Calculated properties

With r²SCAN, we obtain for PbRu4Sc5 (P4/mmm) a 6p-projected electron count per Pb site in the occupied bands of 2.9 and a Pb 6p-band center vs. EF (occupied states) of -2.90 eV.
With r²SCAN, we obtain for Sr2Pt3In5 (Cmc21) an average volume per atom of 23 Å3/atom.
With r²SCAN, we obtain for HfFeSn (Cmcm) a plasma energy of 2.91 eV, a r.m.s. Fermi speed of 3.22 ×10⁵ m/s, a ρλ of 20.5 ×10⁻¹⁶ Ω m², a minimum plasma frequency of 2.03 eV, a maximum plasma energy ħω_p of 3.52 eV and a ρ0λ along the best axis of 15.2 ×10⁻¹⁶ Ω m².
With r²SCAN+U, we obtain for CuMgSe2O6 (C2/m) an average volume per atom of 14 Å3/atom.
With r²SCAN, we obtain for AuNi4Mn (F-43m) an interband contribution to ε2 at 3 eV of 13 and an interband contribution to ε2 at 5 eV of 4.9.
Calculations on Sc4Ru3Ga (R-3m) with r²SCAN yield an average QTAIM atomic volume of Sc of 10.3 Å³, an average QTAIM atomic volume of Ru of 23.9 Å³ and an average QTAIM atomic volume of Ga of 21.2 Å³.
With r²SCAN shifted to the HSE06 gap, we obtain for Au3O2(CO3)2 (P21/c) a refractive index at 589 nm in a direction 41° from the a axis of 0.78, a real part of the refractive index for E ∥ b at 589 nm of 1.55 and a refractive index at 40° from [001] at a wavelength of 589 nm of 2.12.
With r²SCAN+U, we obtain for FeMnF5 (C2/c) a C46 of 2.0 GPa.
With r²SCAN, we obtain for Cu5Pd6Fe (Cmmm) (remark: metallic, and in good metals electrons carry most of the heat) a B/G ratio of 3.37, a longitudinal acoustic velocity of 4.82 km s⁻¹, a shear-wave speed cs of 2.22 km s⁻¹, an average sound velocity of 2.51 km s⁻¹, a Debye characteristic temperature of 315 K and a minimal lattice thermal conductivity (k_min) of 0.92 W/(m·K).
With r²SCAN+rVV10, we obtain for AuCoTe4 (P2/m) a plasma energy of 2.26 eV, a r.m.s. Fermi speed of 4.48 ×10⁵ m/s, a ρλ of 46.8 ×10⁻¹⁶ Ω m², a minimum plasma frequency of 1.61 eV, a maximum plasma energy ħω_p of 2.62 eV and a ρ0λ along the best axis of 36.7 ×10⁻¹⁶ Ω m².
With r²SCAN, we obtain for TiAu3Zn2 (P4/mmm) a density of states at the Fermi energy of 0.44 per eV per atom.
Calculations on PdNi3 (I4/mmm) with r²SCAN yield a ΔHf of 0.0 eV per atom.
Calculations on Rb2Ni(SeO4)2·6H2O (P21/c) with r²SCAN+U yield a magnetic moment at the Ni site of 1.74 Bohr magnetons.
With r²SCAN+U, we obtain for Ba2FeGe2O7 (P-421m) a site-averaged Fe spin moment (incl. induced contributions) of 4 Bohr magnetons.
With r²SCAN, we obtain for Zr2TiAgC (P4/mmm) (remark: metallic, and in good metals electrons carry most of the heat) a B/G ratio of 1.55, a longitudinal acoustic velocity of 6.41 km s⁻¹, a shear-wave speed cs of 3.78 km s⁻¹, an average sound velocity of 4.19 km s⁻¹, a Debye characteristic temperature of 482 K and a minimal lattice thermal conductivity (k_min) of 1.2 W/(m·K).
Calculations on AgOs2F12 (P-1) with HSE06 yield a computed energy band gap of 0.6 eV.